First-principles data

rev-vdW-DF2 gives Zr₇SnMo₁₆O₆₄ (space group C2/m) a mass density of 4.02 g/cm^3 and an energy above the convex hull of competing phases of 19 meV/atom.

r²SCAN gives Sc₄SeS₂ (space group Cmcm) a bulk elastic modulus of 94 GPa.